WMoSi4(1 0 0) slab (space group #12), t_film = 15.7 Å; PBEsol; work function 4.52 eV
Fe2SnSi (space group P-6m2); PET-OMat-S (machine-learned potential); formation energy -0.06 eV/atom
Ge2PBr (space group #31), two-dimensional structure, 1-layer; HSE06@PBE; electron affinity 4.00 eV
SiSn (space group Pmma); GFN1-xTB (tight binding); volume 26.9 Å³/atom
Hf2ZrSe6 (space group C2/m), sheet, 1 layer; LDA (remark: doubtful: it includes the strain energy of another functional's geometry); formation energy -1.32 eV/atom
TiNbRu4Al2 (space group P4/mmm), neutral Nb vacancy, 32-atom cell; PBEsol; density of states within about 0.4 eV of the Fermi level 0.729 states/eV per atom
FeOCl (space group #13), tin substituting for iron, 1 out of 12; rev-vdW-DF2; lattice constant a 3.380 Å; lattice constant b 7.836 Å; lattice constant c 4.962 Å; mean distance from the doped site to its 2 nearest neighbours 2.035 Å; change in volume per atom 2.295 %
Ag4Br3Cl (space group #221); r2SCAN; calculated widest gap near the Fermi level 1.174 eV; calculated gap between filled and empty levels 1.174 eV